Sc in place of Al paired with Sc in place of Al at the 180° domain wall on (21-30) in wurtzite AlN, an IDB* with a kink every 2½ cells, whose step moves those kinks, charge 0, defect at (0.333, 0.667, 0) and (-0.667, -0.333, 0) of the non-polar parent's cell, one defect per 82 Å² of wall by r2SCAN+rVV10 -> shortest bond length of Sc at its most favourable position at the domain wall 2.01 Å, Sc Bader charge at the energetically favored wall site 1.87 e, shortest bond length of Sc in the energetically favored domain 2.01 Å, net Bader charge of Sc in the lower-energy domain 1.88 e